Simulation summary

Task: estimate the DD-PBE0 on HSE06 geometries result for a nitrogen vacancy in beta-Si3N4 in P6_3/m, #176 (charge -2, spin 1/2, on the N site with 3 Si at a mean 1.74 Å, about Cs symmetry, nucleus: N with 3 Si at 1.71 to 1.81 Å, 3.79 Å from the atom with the most spin, mean of 2 alike).
Answer: isotropic ¹⁴N hfcc 3.81 MHz, dipolar hyperfine coupling T of ¹⁴N (A∥ = A_iso + 2T) 0.45 MHz, quadrupolar coupling constant CQ for nitrogen-14 -2.38 MHz and atomic spin population (Voronoi partitioning) 0.014 electrons